Calculated properties

Calculations on scotlandite (lead sulfite) with PBE yield a formation energy of -1.28 eV atom⁻¹. In experiments on PbSO3 (phase not stated), the formation enthalpy is -669.9 kJ/mol, or -1.389 eV/atom (298 K).
Calculations on NaCO2 (001) in P21/c (film 20.8 angstroms in thickness) with PBEsol (remark: doubtful) yield a workfunction of 4.44 eV.
With SevenNet-l3i5 (machine-learned potential), we obtain for a two-dimensional crystal of ReWS4 in Pm (number of layers: 1) (remark: doubtful: it includes the strain energy of another functional's geometry) a formation energy of -0.64 eV atom⁻¹.
Calculations on a neutral O vacancy (site 4 of 6) in ordered Hf0.25Zr0.75O2 in Pmm2 (24-atom supercell, elemental reference states) with SevenNet-l3i5 (machine-learned potential) yield a formation enthalpy of 5.85 eV.
With PBEsol, we obtain for MnFe2Ni9 (0001) in P-3m1 (film 18.2 angstroms in thickness) a mean NN distance of 2.449 Å, a z_max − z_min of the slab's atomic positions of 16.09 Å and a shortest interatomic distance of 2.423 Å.
Calculations on LaPtGa in P-62m with PBEsol yield an average DOS within approximately ±0.4 eV of the Fermi level of 0.590 states/eV per atom.
Calculations on substitutional Ta on the Nb site (site 1 of 2) in NbTiSiGe in Pmmm (dopant: Ta, 25%) with optB88-vdW yield an average DOS within approximately ±0.4 eV of the Fermi level of 0.514 states/eV per atom.
With HSEsol, we obtain for the (110) surface of InN in F-43m (8.9 Å film) a computed E_g (direct) of 1.103 eV. Experimentally, bulk InN (zincblende, F-43m) has a band gap of 0.61 eV (direct).
With PET-OMat-S (machine-learned potential), we obtain for MgCuP (100) in Pnma (film 6.5 angstroms in thickness) a surface energy per unit area of 0.80 J/m².
Calculations on a two-dimensional crystal of α-molybdenum ditelluride (number of layers: 1) with vdW-DF-cx yield an ionisation energy of 5.03 eV. In experiments on MoTe2 (P63/mmc), the ionisation energy is 4.9 eV ((0001) face, photoemission).
With r²SCAN+D3(BJ), we obtain for the (001) face of sellaite (magnesium fluoride) (film 7.5 angstroms in thickness) (remark: doubtful: it includes the strain energy of another functional's geometry) a surface energy per unit area of 1.34 J/m².
With LDA, we obtain for Ta2Co in I4/mcm (remark: doubtful: it includes the strain energy of another functional's geometry) a formation energy of -0.29 eV atom⁻¹.
With PBE, we obtain for Ge2Si5C (100) in I-4 (film 5.3 angstroms in thickness) a surface energy per unit area of 1.03 J/m².
With HSE06, we obtain for Ge2BiSbTe5 (010) in Cm (film 12.3 angstroms in thickness) (remark: doubtful: the step to a band edge, which was taken from another method's bands, may not hold here) a computed VBM–CBM gap of 1.11 eV.
With PBE, we obtain for the (010) surface of Hg2SSe in Cm (6.4 Å film) a computed VBM–CBM gap of 1.24 eV.
With PBEsol, we obtain for substitutional Zn on the Hg site in LiAc4HgGe2 in R-3m (on 1 of 4 sublattice sites) a substitution energy E_sub of 0.48 eV.